GdRu2B2 [Fddd, No. 70] | r²SCAN | log moment slope with log volume 0.08 | hydrostatic bulk modulus 188 GPa
Zr5Co4Pt [P4/mmm, No. 123] | r²SCAN | log moment slope with log volume 1.67 | hydrostatic bulk modulus 139 GPa
L21 Rh2HfIn | r²SCAN | log moment slope with log volume 6.10 | hydrostatic bulk modulus 188 GPa
FeIr2Al4 [R-3m, No. 166] | r²SCAN | log moment slope with log volume 1.07 | hydrostatic bulk modulus 172 GPa
Zr3TaZn8 [R3m, No. 160] | r²SCAN | log moment slope with log volume 0.70 | hydrostatic bulk modulus 125 GPa
Sc5In [Cmmm, No. 65] | r²SCAN | log moment slope with log volume 0.74 | hydrostatic bulk modulus 62.0 GPa
Ce3Ru2In3 [C2/m] | r²SCAN | log moment slope with log volume -0.44 | hydrostatic bulk modulus 66.9 GPa
Y3Sc3CoIn2 [P-62m, No. 189] | r²SCAN | log moment slope with log volume 0.80 | hydrostatic bulk modulus 63.5 GPa
Ti2MnCoRh2Al2 [P-4m2, No. 115] | r²SCAN | log moment slope with log volume 1.48 | hydrostatic bulk modulus 146 GPa
BiMgNi2O6 [R3, No. 146] | r2SCAN+U | log moment slope with log volume 0.54 | hydrostatic bulk modulus 161 GPa
Y6RhBi2 [P-62m, No. 189] | r2SCAN+rVV10 | log moment slope with log volume 0.31 | hydrostatic bulk modulus 64.8 GPa
BaFe4P12 [Im-3] | r²SCAN | log moment slope with log volume 3.48 | hydrostatic bulk modulus 140 GPa